At the r²SCAN+rVV10 level, a neutral Se-site vacancy (V_Se) in LiCr2TiSe6 (space group P-3m1) (2d site at (1/3, 2/3, 0.1), Se-rich limit) shows a defect formation energy of 1.66 eV.

According to DFT-r2SCAN, a neutral Se vacancy in Bi2O2Se (space group I4/mmm) (Se-rich) has a defect formation energy of 1.82 eV.

According to DFT-r2SCAN, a neutral O-site vacancy (V_O) in Ag2PdO2 (space group Immm) (under oxygen-rich conditions) has a defect formation energy of 1.38 eV.

According to r²SCAN+rVV10, a neutral Hg-site vacancy (V_Hg) in HgZnTe2 (space group I-42d) (under mercury-rich conditions) has a defect formation energy of 1.43 eV.

At the DFT-r2SCAN level, a neutral Se-site vacancy (V_Se) in Chevrel-phase LaMo6Se8 (6c position, (x, y, z) = (0, 0, 0.24), selenium-rich environment) shows a defect formation energy of 2.88 eV.

At the DFT-r2SCAN level, a neutral Ag vacancy in BaAg2Sn2 (space group I4/mmm) (Ag-rich) shows a defect formation energy of 0.79 eV.

At the r²SCAN+rVV10 level, a neutral H-site vacancy (V_H) in C20H24CuN18O8 (space group P-1) (2i site at (0.43, 0.81, 0.41), H-rich conditions) shows a defect formation energy of 1.73 eV.

At the DFT-r2SCAN level, a neutral Zr-site vacancy (V_Zr) in Na2ZrSe3 (space group C2/m) (under zirconium-rich conditions) shows a defect formation energy of 7.05 eV.